First-principles data

Q: What does PET-OMat-S (machine-learned potential) give for Ag3Sn [I4/mmm, tetragonal]?
A: The minimum optical phonon frequency ω_min at the Γ point (imaginary modes negative) is 77.09 cm^-1.

Q: What does optB88-vdW give for Bi2S3 [R-3m]?
A: The minimum optical phonon frequency ω_min at the Γ point (imaginary modes negative) is 41.79 cm^-1.

Task: estimate the PET-OMAD-S+D3(BJ) (machine-learned potential) result for ordered GaTe0.5Se0.5 [R3m, rhombohedral].
Answer: minimum optical phonon frequency ω_min at the Γ point (imaginary modes negative) 48.73 cm^-1

Q: What does DFT-PBEsol give for delta-TiH2 [Fm-3m] (+2.4% uniaxial strain along [111], other dimensions held)?
A: The minimum optical phonon frequency ω_min at the Γ point (imaginary modes negative) is 1079 cm^-1.